Simulation summary

When the elementary step hfac* + CH3OH* → H(hfac)* + CH3O* over Ir(111) (Hhfac: hexafluoroacetylacetone (enol), hfac: hexafluoroacetylacetonate) is calculated with harmonic transition-state theory on RPBE//rev-vdW-DF2 (remark: a lower minimum lies just before the saddle), the lg(kf/s⁻¹) at 200 °C, site-normalised, unit coverages is 9.4, the lg(kf/s⁻¹) at 300 °C, site-normalised, unit coverages is 9.9 and the lg(kf/s⁻¹) at 400 °C, site-normalised, unit coverages is 10.3. We ran harmonic transition-state theory on optB88-vdW//rev-vdW-DF2 on the reaction SiO* → O* + Si* on Mo(110) precovered with 10.7 O per nm² (1.12 nm² cell) (remark: the same calculation in rev-vdW-DF2 missed its lab check on clean surfaces' barriers; the layer has a lower arrangement that the search missed; the saddle has no imaginary mode on a rigid slab; the layer rearranges into a higher form than its reference, and a lower one may exist) and found that its log10(kf/s⁻¹) at 200 °C is 4.6, its log10(kf/s⁻¹) at 300 °C is 6.0, its log10(kf/s⁻¹) at 400 °C is 7.0 and its log10(k_rev/s⁻¹) at 300 °C, per site at unit coverages is 4.2. When Rh(CH2CHCH2)3(a) → Rh(CH2CHCH2)2(a) + CH2CHCH2(a) on the rhodium (211) surface is calculated with harmonic transition-state theory on optB88-vdW//rev-vdW-DF2 (remark: the same calculation in rev-vdW-DF2 missed its lab check on barriers; it probably has a faster way to split; DFT didn't follow the whole path), the log10(kf/s⁻¹) at 200 °C is 10.1, the log10(kf/s⁻¹) at 300 °C is 10.5, the log10(kf/s⁻¹) at 400 °C is 10.7, the log10(k_rev/s⁻¹) at 300 °C, per site at unit coverages is -1.6 and the log10 of the probability of reaction per surface impingement from the gas at 300 °C is 0.0. We ran harmonic transition-state theory on r²SCAN+rVV10//rev-vdW-DF2 on the reaction cyclo[CCCH2CH2CCCH2CH]* → cyclo[CCCH2CH2CCCHCH]* + H* on Ru(0001) (remark: the same calculation in rev-vdW-DF2 missed its lab check on barriers) and found that its log10(kf/s⁻¹) at 200 °C is 7.8, its log10(kf/s⁻¹) at 300 °C is 8.8, its log10(kf/s⁻¹) at 400 °C is 9.5 and its log10(k_rev/s⁻¹) at 300 °C, per site at unit coverages is 4.9.